{"compound": "amorphous In-Zn mixed oxide with a molar In-to-Zn ratio of 1:1", "system": "O atom (bonded to 2 In and 2 Zn; 3.21 Å from the defect) at an O vacancy (charge +2; the missing O was bonded to 4 In; nearest metals In at 2.6 Å, In at 2.7 Å, In at 2.7 Å, In at 2.8 Å and Zn at 3.4 Å)", "method": "DFT (r2SCAN)", "remark": "not checked against measurements; a learned potential made the glass; includes a lasting rearrangement of the glass; without the cell's charged background, about 0.2 eV higher per unit of positive charge; with the core hole its sign may differ", "ΔE_B(O 1s, initial state) with respect to the pristine-film O average [eV]": 0.56, "initial-state O 1s core-level binding energy shift relative to the same atom in the defect-free structure [eV]": 0.18}
{"compound": "amorphous In-Ga mixed oxide with a molar In-to-Ga ratio of 1:2", "system": "O atom (bonded to 2 In and 1 Ga; 3.49 Å from the defect) at an O vacancy holding two H (charge 0; as two H on metals; the missing O was bonded to 2 Ga; nearest metals Ga at 1.7 Å, Ga at 1.9 Å, Ga at 2.6 Å, In at 3.4 Å and In at 3.5 Å)", "method": "DFT (r2SCAN)", "remark": "not checked against measurements; a learned potential made the glass; includes a lasting rearrangement of the glass; with the core hole its sign may differ", "ΔE_B(O 1s, initial state) with respect to the pristine-film O average [eV]": -0.47, "initial-state O 1s core-level binding energy shift relative to the same atom in the defect-free structure [eV]": 0.15}
{"compound": "amorphous Ga-Zn oxide (Ga:Zn = 5:1)", "system": "O atom (bonded to 2 Ga and 2 Zn; 2.51 Å from the defect) at interstitial H (charge +1; as a hydroxyl; nearest metals Ga at 2.3 Å, Ga at 2.4 Å, Ga at 2.6 Å, Zn at 2.6 Å and Ga at 3.1 Å)", "method": "DFT (r2SCAN)", "remark": "not checked against measurements; a learned potential made the glass; without the cell's charged background, about 0.2 eV higher per unit of positive charge; with the core hole its sign may differ", "ΔE_B(O 1s, initial state) with respect to the pristine-film O average [eV]": 0.54, "initial-state O 1s core-level binding energy shift relative to the same atom in the defect-free structure [eV]": 0.14}
{"compound": "amorphous indium gallium zinc oxide with an atomic ratio of In:Ga:Zn = 2:3:1", "system": "O atom (bonded to 1 In, 1 Ga and 1 Zn; 1.63 Å from the defect) at interstitial H (charge +1; as a hydroxyl; nearest metals Ga at 2.6 Å, Zn at 2.6 Å, In at 2.7 Å, In at 2.7 Å and In at 2.7 Å)", "method": "DFT (r2SCAN)", "remark": "not checked against measurements; a learned potential made the glass; the structure isn't a minimum in HSE06; includes a lasting rearrangement of the glass; without the cell's charged background, about 0.2 eV higher per unit of positive charge; with the core hole its sign may differ", "ΔE_B(O 1s, initial state) with respect to the pristine-film O average [eV]": -0.01, "initial-state O 1s core-level binding energy shift relative to the same atom in the defect-free structure [eV]": 0.17}
{"compound": "amorphous indium gallium zinc oxide with an atomic ratio of In:Ga:Zn = 3:2:1", "system": "O atom (bonded to 1 In and 3 Zn; to 1 In and 2 Zn without the defect; 3.93 Å from the defect) at interstitial H (charge -1; as H on metal; nearest metals In at 1.8 Å, Ga at 2.0 Å, Zn at 2.0 Å, Ga at 2.8 Å and Ga at 3.1 Å)", "method": "DFT (r2SCAN)", "remark": "not checked against measurements; a learned potential made the glass; usually not the lowest form at this charge; without the cell's charged background, about 0.2 eV higher per unit of positive charge; with the core hole its sign may differ", "ΔE_B(O 1s, initial state) with respect to the pristine-film O average [eV]": -0.19, "initial-state O 1s core-level binding energy shift relative to the same atom in the defect-free structure [eV]": 0.23}
{"compound": "amorphous In-Ga oxide (In:Ga = 2:1)", "system": "O atom (bonded to 3 In; to 4 In without the defect; 2.52 Å from the defect) at interstitial H (charge -1; as H on metal; nearest metals In at 1.8 Å, In at 1.9 Å, In at 2.9 Å, In at 3.0 Å and Ga at 3.7 Å)", "method": "DFT (r2SCAN)", "remark": "not checked against measurements; a learned potential made the glass; usually not the lowest form at this charge; without the cell's charged background, about 0.2 eV higher per unit of positive charge; with the core hole its sign may differ", "ΔE_B(O 1s, initial state) with respect to the pristine-film O average [eV]": -0.73, "initial-state O 1s core-level binding energy shift relative to the same atom in the defect-free structure [eV]": -0.35}
{"compound": "amorphous In-Ga-Zn oxide (In:Ga:Zn = 1:2:1)", "system": "O atom (bonded to 2 In and 2 Ga; to 2 In and 1 Ga without the defect; 3.05 Å from the defect) at an O vacancy with two H 2.2 and 4.7 Å away (charge +2; as one H on metal and a hydroxyl; the missing O was bonded to 2 In, 1 Ga and 1 Zn; the metals nearest to the vacant site are Zn at 2.0 Å, Ga at 2.1 Å, In at 2.5 Å, In at 2.9 Å and Ga at 3.2 Å)", "method": "DFT (r2SCAN)", "remark": "not checked against measurements; a learned potential made the glass; without the cell's charged background, about 0.2 eV higher per unit of positive charge; with the core hole its sign may differ", "ΔE_B(O 1s, initial state) with respect to the pristine-film O average [eV]": 0.12, "initial-state O 1s core-level binding energy shift relative to the same atom in the defect-free structure [eV]": 0.51}
{"compound": "amorphous In-Zn mixed oxide with a molar In-to-Zn ratio of 1:2", "system": "O atom (bonded to 1 In and 3 Zn; 3.92 Å from the defect) at interstitial H (charge -1; as a hydroxyl; nearest metals Zn at 2.5 Å, Zn at 2.5 Å, In at 2.7 Å, In at 2.9 Å and Zn at 3.0 Å)", "method": "DFT (r2SCAN)", "remark": "not checked against measurements; a learned potential made the glass; it may ionize in a larger cell; metals trap two of the electrons, and in HSE06 such forms are almost never as stable as charge +1; includes a lasting rearrangement of the glass; without the cell's charged background, about 0.2 eV higher per unit of positive charge; with the core hole its sign may differ", "ΔE_B(O 1s, initial state) with respect to the pristine-film O average [eV]": 0.09, "initial-state O 1s core-level binding energy shift relative to the same atom in the defect-free structure [eV]": 0.14}
{"compound": "amorphous In-Zn mixed oxide with a molar In-to-Zn ratio of 2:1", "system": "O atom (bonded to 3 In; 3.07 Å from the defect) at an O vacancy (charge +2; the missing O was bonded to 3 In and 1 Zn; nearest metals Zn at 2.1 Å, In at 2.4 Å, In at 2.5 Å, In at 3.0 Å and Zn at 3.7 Å)", "method": "DFT (r2SCAN)", "remark": "not checked against measurements; a learned potential made the glass; includes a lasting rearrangement of the glass; without the cell's charged background, about 0.2 eV higher per unit of positive charge; with the core hole its sign may differ", "ΔE_B(O 1s, initial state) with respect to the pristine-film O average [eV]": -0.04, "initial-state O 1s core-level binding energy shift relative to the same atom in the defect-free structure [eV]": 0.35}
{"compound": "amorphous In-Zn mixed oxide with a molar In-to-Zn ratio of 5:1", "system": "O atom (bonded to 4 In; to 3 In without the defect; 3.62 Å from the defect) at interstitial H (charge -1; as H on metal; nearest metals In at 1.7 Å, In at 2.5 Å, In at 3.1 Å, In at 3.3 Å and In at 3.4 Å)", "method": "DFT (r2SCAN)", "remark": "not checked against measurements; a learned potential made the glass; usually not the lowest form at this charge; includes a lasting rearrangement of the glass; without the cell's charged background, about 0.2 eV higher per unit of positive charge; with the core hole its sign may differ", "ΔE_B(O 1s, initial state) with respect to the pristine-film O average [eV]": -0.16, "initial-state O 1s core-level binding energy shift relative to the same atom in the defect-free structure [eV]": -0.06}
{"compound": "amorphous In-Ga mixed oxide with a molar In-to-Ga ratio of 1:5", "system": "O atom (bonded to 2 In and 1 Ga; to 1 In and 2 Ga without the defect; 3.45 Å from the defect) at an O vacancy (charge +2; the missing O was bonded to 3 Ga; nearest metals Ga at 1.8 Å, Ga at 1.9 Å, Ga at 3.3 Å, Ga at 3.5 Å and Ga at 3.6 Å)", "method": "DFT (r2SCAN)", "remark": "not checked against measurements; a learned potential made the glass; includes a lasting rearrangement of the glass; without the cell's charged background, about 0.2 eV higher per unit of positive charge; with the core hole its sign may differ", "ΔE_B(O 1s, initial state) with respect to the pristine-film O average [eV]": -0.34, "initial-state O 1s core-level binding energy shift relative to the same atom in the defect-free structure [eV]": -0.78}
{"compound": "amorphous indium gallium zinc oxide with an atomic ratio of In:Ga:Zn = 5:1:3", "system": "O atom (neighbours Zn at 1.98 Å (which has 4 O), In at 2.19 Å (5 O), In at 2.30 Å (4 O), In at 2.34 Å (6 O); 3.65 Å from the defect) at an O vacancy (charge 0; the missing O was bonded to 2 In and 2 Zn; nearest metals Zn at 1.5 Å, In at 1.9 Å, In at 2.0 Å, Zn at 2.9 Å and Zn at 3.5 Å)", "method": "DFT (r2SCAN)", "remark": "not checked against measurements; a learned potential made the glass; the structure isn't a minimum in HSE06; with the core hole its sign may differ", "ΔE_B(O 1s, initial state) with respect to the pristine-film O average [eV]": 0.11, "initial-state O 1s core-level binding energy shift relative to the same atom in the defect-free structure [eV]": -0.20}
{"compound": "amorphous indium gallium zinc oxide with an atomic ratio of In:Ga:Zn = 2:1:3", "system": "O atom (bonded to 2 In and 1 Zn; 3.58 Å from the defect) at an O vacancy (charge 0; the missing O was bonded to 2 In, 1 Ga and 1 Zn; nearest metals In at 1.7 Å, Zn at 1.9 Å, Ga at 2.1 Å, In at 2.7 Å and Zn at 3.7 Å)", "method": "DFT (r2SCAN)", "remark": "not checked against measurements; a learned potential made the glass; with the core hole its sign may differ", "ΔE_B(O 1s, initial state) with respect to the pristine-film O average [eV]": 0.37, "initial-state O 1s core-level binding energy shift relative to the same atom in the defect-free structure [eV]": 0.12}
{"compound": "amorphous In-Zn mixed oxide with a molar In-to-Zn ratio of 1:5", "system": "O atom (bonded to 1 In and 3 Zn; 3.26 Å from the defect) at an O vacancy holding two H (charge +2; as one H on metal and a hydroxyl; the missing O was bonded to 4 Zn; nearest metals Zn at 1.9 Å, Zn at 2.0 Å, Zn at 2.2 Å, Zn at 2.4 Å and Zn at 2.7 Å)", "method": "DFT (r2SCAN)", "remark": "not checked against measurements; a learned potential made the glass; without the cell's charged background, about 0.2 eV higher per unit of positive charge; with the core hole its sign may differ", "ΔE_B(O 1s, initial state) with respect to the pristine-film O average [eV]": 0.31, "initial-state O 1s core-level binding energy shift relative to the same atom in the defect-free structure [eV]": 0.10}
{"compound": "amorphous In-Ga oxide (In:Ga = 1:1)", "system": "O atom (neighbours In at 2.02 Å (which has 5 O), In at 2.08 Å (6 O), In at 2.09 Å (5 O)), defect-free, quenched sample 6", "method": "DFT (r2SCAN)", "remark": "not checked against measurements; a learned potential made the glass", "ΔE_B(O 1s, initial state) with respect to the pristine-film O average [eV]": 0.18}
{"compound": "amorphous In-Ga mixed oxide with a molar In-to-Ga ratio of 3:1", "system": "O atom (bonded to 3 In; to 4 In without the defect; 3.35 Å from the defect) at interstitial H (charge -1; as a hydroxyl; nearest metals In at 2.6 Å, In at 2.6 Å, In at 3.0 Å, In at 3.0 Å and Ga at 3.2 Å)", "method": "DFT (r2SCAN)", "remark": "not checked against measurements; a learned potential made the glass; it may ionize in a larger cell; metals trap two of the electrons, and in HSE06 such forms are almost never as stable as charge +1; includes a lasting rearrangement of the glass; without the cell's charged background, about 0.2 eV higher per unit of positive charge; with the core hole its sign may differ", "ΔE_B(O 1s, initial state) with respect to the pristine-film O average [eV]": -0.05, "initial-state O 1s core-level binding energy shift relative to the same atom in the defect-free structure [eV]": -0.52}
{"compound": "amorphous indium gallium zinc oxide with an atomic ratio of In:Ga:Zn = 5:1:6", "system": "O atom (bonded to 1 In, 1 Ga and 1 Zn; 3.03 Å from the defect) at an O vacancy holding one H (charge +1; as H on metal; the missing O was bonded to 2 In and 2 Zn; nearest metals Zn at 2.0 Å, In at 2.1 Å, In at 2.1 Å, Ga at 3.7 Å and Ga at 3.7 Å)", "method": "DFT (r2SCAN)", "remark": "not checked against measurements; a learned potential made the glass; includes a lasting rearrangement of the glass; without the cell's charged background, about 0.2 eV higher per unit of positive charge; with the core hole its sign may differ", "ΔE_B(O 1s, initial state) with respect to the pristine-film O average [eV]": 0.24, "initial-state O 1s core-level binding energy shift relative to the same atom in the defect-free structure [eV]": -0.03}
{"compound": "amorphous Ga-Zn mixed oxide with a molar Ga-to-Zn ratio of 1:5", "system": "O atom (bonded to 4 Zn; 2.58 Å from the defect) at interstitial H (charge -1; as H on metal; nearest metals Zn at 1.6 Å, Zn at 1.7 Å, Zn at 2.4 Å, Zn at 2.4 Å and Zn at 3.0 Å)", "method": "DFT (r2SCAN)", "remark": "not checked against measurements; a learned potential made the glass; usually not the lowest form at this charge; without the cell's charged background, about 0.2 eV higher per unit of positive charge; with the core hole its sign may differ", "ΔE_B(O 1s, initial state) with respect to the pristine-film O average [eV]": -0.10, "initial-state O 1s core-level binding energy shift relative to the same atom in the defect-free structure [eV]": -0.06}
{"compound": "amorphous indium gallium zinc oxide with an atomic ratio of In:Ga:Zn = 1:1:2", "system": "O atom (bonded to 1 In and 2 Zn; 2.89 Å from the defect) at interstitial H (charge +1; as a hydroxyl; nearest metals Zn at 2.5 Å, Zn at 2.5 Å, In at 2.7 Å, In at 2.7 Å and In at 2.7 Å)", "method": "DFT (r2SCAN)", "remark": "not checked against measurements; a learned potential made the glass; includes a lasting rearrangement of the glass; without the cell's charged background, about 0.2 eV higher per unit of positive charge; with the core hole its sign may differ", "ΔE_B(O 1s, initial state) with respect to the pristine-film O average [eV]": -0.41, "initial-state O 1s core-level binding energy shift relative to the same atom in the defect-free structure [eV]": 0.15}
{"compound": "amorphous In-Ga-Zn oxide (In:Ga:Zn = 1:3:2)", "system": "O atom (bonded to 3 Ga; 2.63 Å from the defect) at an O vacancy holding one H (charge -1; as H on metal; the missing O was bonded to 2 Ga and 1 Zn; nearest metals Ga at 1.6 Å, Zn at 1.7 Å, Ga at 1.9 Å, Ga at 2.9 Å and Zn at 3.4 Å)", "method": "DFT (r2SCAN)", "remark": "not checked against measurements; a learned potential made the glass; it may ionize in a larger cell; metals trap two of the electrons, and in HSE06 such forms are almost never as stable as charge +1; without the cell's charged background, about 0.2 eV higher per unit of positive charge; with the core hole its sign may differ", "ΔE_B(O 1s, initial state) with respect to the pristine-film O average [eV]": 0.21, "initial-state O 1s core-level binding energy shift relative to the same atom in the defect-free structure [eV]": -0.41}
{"compound": "amorphous indium gallium zinc oxide with an atomic ratio of In:Ga:Zn = 2:1:2", "system": "O atom (bonded to 3 In and 1 Zn; 2.91 Å from the defect) at interstitial H (charge +1; as a hydroxyl; nearest metals In at 2.6 Å, Zn at 2.7 Å, In at 2.7 Å, Ga at 2.7 Å and In at 3.0 Å)", "method": "DFT (r2SCAN)", "remark": "not checked against measurements; a learned potential made the glass; without the cell's charged background, about 0.2 eV higher per unit of positive charge; with the core hole its sign may differ", "ΔE_B(O 1s, initial state) with respect to the pristine-film O average [eV]": -0.14, "initial-state O 1s core-level binding energy shift relative to the same atom in the defect-free structure [eV]": 0.01}
{"compound": "amorphous Ga-Zn mixed oxide with a molar Ga-to-Zn ratio of 2:1", "system": "O atom (bonded to 2 Ga and 1 Zn; 3.35 Å from the defect) at interstitial H (charge -1; as a hydroxyl; nearest metals Ga at 2.4 Å, Zn at 2.6 Å, Zn at 2.7 Å, Zn at 3.1 Å and Ga at 3.2 Å)", "method": "DFT (r2SCAN)", "remark": "not checked against measurements; a learned potential made the glass; metals trap two of the electrons; without the cell's charged background, about 0.2 eV higher per unit of positive charge; with the core hole its sign may differ", "ΔE_B(O 1s, initial state) with respect to the pristine-film O average [eV]": 0.12, "initial-state O 1s core-level binding energy shift relative to the same atom in the defect-free structure [eV]": -0.12}
{"compound": "amorphous Ga-Zn oxide (Ga:Zn = 1:1)", "system": "O atom (bonded to 2 Ga and 1 Zn; 2.90 Å from the defect) at an O vacancy (charge +2; the missing O was bonded to 2 Ga and 1 Zn; nearest metals Zn at 2.0 Å, Ga at 2.2 Å, Ga at 2.9 Å, Zn at 3.3 Å and Ga at 3.5 Å)", "method": "DFT (r2SCAN)", "remark": "not checked against measurements; a learned potential made the glass; without the cell's charged background, about 0.2 eV higher per unit of positive charge; with the core hole its sign may differ", "ΔE_B(O 1s, initial state) with respect to the pristine-film O average [eV]": 0.51, "initial-state O 1s core-level binding energy shift relative to the same atom in the defect-free structure [eV]": 0.39}
{"compound": "amorphous In-Ga-Zn oxide (In:Ga:Zn = 1:4:1)", "system": "O atom (bonded to 2 In and 1 Ga; 3.80 Å from the defect) at interstitial H (charge +1; as a hydroxyl; nearest metals Ga at 2.3 Å, Ga at 2.6 Å, In at 2.7 Å, Zn at 3.0 Å and Ga at 3.2 Å)", "method": "DFT (r2SCAN)", "remark": "not checked against measurements; a learned potential made the glass; without the cell's charged background, about 0.2 eV higher per unit of positive charge; with the core hole its sign may differ", "ΔE_B(O 1s, initial state) with respect to the pristine-film O average [eV]": -0.10, "initial-state O 1s core-level binding energy shift relative to the same atom in the defect-free structure [eV]": 0.20}
{"compound": "amorphous In-Ga-Zn oxide (In:Ga:Zn = 1:3:6)", "system": "O atom (bonded to 1 In, 1 Ga and 1 Zn; 2.14 Å from the defect) at interstitial H (charge -1; as a hydroxyl; nearest metals Zn at 2.5 Å, Ga at 2.5 Å, Zn at 2.5 Å, Ga at 2.7 Å and Zn at 3.0 Å)", "method": "DFT (r2SCAN)", "remark": "not checked against measurements; a learned potential made the glass; metals trap two of the electrons, and in HSE06 such forms are almost never as stable as charge +1; includes a lasting rearrangement of the glass; without the cell's charged background, about 0.2 eV higher per unit of positive charge; with the core hole its sign may differ", "ΔE_B(O 1s, initial state) with respect to the pristine-film O average [eV]": -0.40, "initial-state O 1s core-level binding energy shift relative to the same atom in the defect-free structure [eV]": -0.21}
{"compound": "In2O3 with an amorphous structure", "system": "O atom (neighbours In at 2.10 Å (which has 4 O), In at 2.17 Å (5 O), In at 2.24 Å (6 O), In at 2.41 Å (5 O); 2.57 Å from the defect) at an O vacancy (charge +2; the missing O was bonded to 3 In; nearest metals In at 2.2 Å, In at 2.4 Å, In at 2.6 Å, In at 3.0 Å and In at 3.4 Å)", "method": "DFT (r2SCAN)", "remark": "not checked against measurements; a learned potential made the glass; without the cell's charged background, about 0.2 eV higher per unit of positive charge; with the core hole its sign may differ", "ΔE_B(O 1s, initial state) with respect to the pristine-film O average [eV]": 1.34, "initial-state O 1s core-level binding energy shift relative to the same atom in the defect-free structure [eV]": 0.83}
{"compound": "InGaZnO4 with an amorphous structure", "system": "O atom (bonded to 1 In, 1 Ga and 1 Zn; 3.09 Å from the defect) at an O vacancy holding one H (charge -1; as H on metal; the missing O was bonded to 2 Ga and 1 Zn; nearest metals Ga at 1.4 Å, Zn at 1.9 Å, Ga at 2.3 Å, Ga at 3.0 Å and Zn at 3.4 Å)", "method": "DFT (r2SCAN)", "remark": "not checked against measurements; a learned potential made the glass; it may ionize in a larger cell; metals trap two of the electrons, and in HSE06 such forms are almost never as stable as charge +1; without the cell's charged background, about 0.2 eV higher per unit of positive charge; with the core hole its sign may differ", "ΔE_B(O 1s, initial state) with respect to the pristine-film O average [eV]": -0.34, "initial-state O 1s core-level binding energy shift relative to the same atom in the defect-free structure [eV]": -0.05}
{"compound": "amorphous indium gallium zinc oxide with an atomic ratio of In:Ga:Zn = 3:1:1", "system": "O atom (bonded to 3 In and 1 Zn; 3.96 Å from the defect) at an O vacancy holding one H (charge -1; as H on metal; the missing O was bonded to 2 In and 1 Ga; nearest metals In at 2.0 Å, Ga at 2.2 Å, In at 2.3 Å, In at 3.4 Å and Ga at 3.6 Å)", "method": "DFT (r2SCAN)", "remark": "not checked against measurements; a learned potential made the glass; metals trap two of the electrons, and in HSE06 such forms are almost never as stable as charge +1; without the cell's charged background, about 0.2 eV higher per unit of positive charge; with the core hole its sign may differ", "ΔE_B(O 1s, initial state) with respect to the pristine-film O average [eV]": 0.23, "initial-state O 1s core-level binding energy shift relative to the same atom in the defect-free structure [eV]": 0.08}
{"compound": "amorphous In-Ga-Zn oxide (In:Ga:Zn = 4:1:1)", "system": "O atom (bonded to 5 In; 2.71 Å from the defect) at interstitial H (charge -1; as H on metal; nearest metals Ga at 1.6 Å, In at 2.0 Å, In at 3.1 Å, In at 3.3 Å and In at 3.4 Å)", "method": "DFT (r2SCAN)", "remark": "not checked against measurements; a learned potential made the glass; usually not the lowest form at this charge; includes a lasting rearrangement of the glass; without the cell's charged background, about 0.2 eV higher per unit of positive charge; with the core hole its sign may differ", "ΔE_B(O 1s, initial state) with respect to the pristine-film O average [eV]": 0.25, "initial-state O 1s core-level binding energy shift relative to the same atom in the defect-free structure [eV]": 0.11}
{"compound": "amorphous Ga2O3", "system": "O atom (bonded to 3 Ga; 3.79 Å from the defect) at an O vacancy holding one H (charge +1; as H on metal; the missing O was bonded to 3 Ga; nearest metals Ga at 1.6 Å, Ga at 2.8 Å, Ga at 3.0 Å, Ga at 3.1 Å and Ga at 3.3 Å)", "method": "DFT (r2SCAN)", "remark": "not checked against measurements; a learned potential made the glass; without the cell's charged background, about 0.2 eV higher per unit of positive charge; with the core hole its sign may differ", "ΔE_B(O 1s, initial state) with respect to the pristine-film O average [eV]": -0.08, "initial-state O 1s core-level binding energy shift relative to the same atom in the defect-free structure [eV]": 0.16}